We ran DFT-PBE on ZnCrO₄ (zinc chromate(VI)) (Cmcm, No. 63) and found that its D_calc is 3.99 g/cm^3, its energy above the lowest-energy combination of other phases is -12 meV atom⁻¹ and its cohesive energy (E_coh) is 4.61 eV/atom.
We ran DFT (r2SCAN) on LaReB₄ (Cmmm, No. 65) and found that its D_calc is 8.99 g/cm^3, its energy above the lowest-energy combination of other phases is 79 meV atom⁻¹, its cohesive energy (E_coh) is 6.52 eV/atom and its electronic density of states at the Fermi level N(EF) is 0.31 per eV per atom.
We ran DFT (r2SCAN) on Rb₂SnTa₂O₇ (Fmm2, No. 42) and found that its D_calc is 6.91 g/cm^3, its energy above the lowest-energy combination of other phases is 63 meV atom⁻¹ and its cohesive energy (E_coh) is 5.93 eV/atom.
We ran DFT-PBE on BaTeO₂F₂ (P3₁21, No. 152) and found that its D_calc is 4.85 g/cm^3, its energy above the lowest-energy combination of other phases is 169 meV atom⁻¹ and its cohesive energy (E_coh) is 4.42 eV/atom.
We ran r²SCAN+U on CrTiO₃ (Pnma, No. 62) and found that its D_calc is 4.99 g/cm^3 and its energy above the lowest-energy combination of other phases is 80 meV atom⁻¹.
We ran r²SCAN+rVV10 on Li₂VCl₄ (Imma, No. 74) and found that its D_calc is 2.51 g/cm^3, its energy above the lowest-energy combination of other phases is 9 meV atom⁻¹ and its cohesive energy (E_coh) is 3.88 eV/atom.
When Mg3Rh (P63/mmc) is calculated with DFT (r2SCAN), the D_calc is 4.19 g/cm^3, the energy above the lowest-energy combination of other phases is 46 meV atom⁻¹, the cohesive energy (E_coh) is 2.94 eV/atom and the electronic density of states at the Fermi level N(EF) is 0.36 per eV per atom.
When Ba2Fe3NiAs4 (Ibam) is calculated with DFT (r2SCAN), the D_calc is 6.33 g/cm^3, the energy above the lowest-energy combination of other phases is 5 meV atom⁻¹, the cohesive energy (E_coh) is 4.11 eV/atom and the electronic density of states at the Fermi level N(EF) is 0.29 per eV per atom.
When CoBe₄B (F-43m, No. 216) is calculated with DFT (r2SCAN), the D_calc is 3.98 g/cm^3, the cohesive energy (E_coh) is 4.24 eV/atom and the electronic density of states at the Fermi level N(EF) is 0.08 per eV per atom.
When K₂Na₂TeO₅ (C2, No. 5) is calculated with r²SCAN+rVV10, the D_calc is 3.51 g/cm^3, the energy above the lowest-energy combination of other phases is 39 meV atom⁻¹ and the cohesive energy (E_coh) is 3.75 eV/atom.
We ran DFT (r2SCAN) on KYTe₂ (R-3m, No. 166) and found that its D_calc is 4.46 g/cm^3, its energy above the lowest-energy combination of other phases is -153 meV atom⁻¹ and its cohesive energy (E_coh) is 4.05 eV/atom.
When ZrPtBe (P6₃/mmc, No. 194) (no spin) is calculated with DFT (r2SCAN), the D_calc is 10.39 g/cm^3, the cohesive energy (E_coh) is 5.87 eV/atom and the electronic density of states at the Fermi level N(EF) is 0.59 per eV per atom.
When Cs₃Cr₃Bi₇As₂ (Cm, No. 8) is calculated with DFT (r2SCAN), the D_calc is 6.50 g/cm^3, the energy above the lowest-energy combination of other phases is 163 meV atom⁻¹, the cohesive energy (E_coh) is 2.44 eV/atom and the electronic density of states at the Fermi level N(EF) is 0.52 per eV per atom.
We ran r²SCAN+rVV10 on Li₂CdCl₄ (C2, No. 5) and found that its D_calc is 2.93 g/cm^3, its energy above the lowest-energy combination of other phases is 33 meV atom⁻¹ and its cohesive energy (E_coh) is 3.20 eV/atom.
When BaPtTeO₆ (P312, No. 149) is calculated with DFT (r2SCAN), the D_calc is 6.62 g/cm^3, the energy above the lowest-energy combination of other phases is -53 meV atom⁻¹ and the cohesive energy (E_coh) is 4.56 eV/atom.
We ran r²SCAN+rVV10 on Co₂MnSe₄ (Fd-3m, No. 227) and found that its D_calc is 6.24 g/cm^3, its energy above the lowest-energy combination of other phases is 30 meV atom⁻¹ and its cohesive energy (E_coh) is 3.95 eV/atom.